formula, space group, theory, directional harmonic mean hole mass ⟨1/mh*⟩⁻¹ [m_0]
As1 Be2 Na2 Sb1, P6̄m2, SCAN, 0.308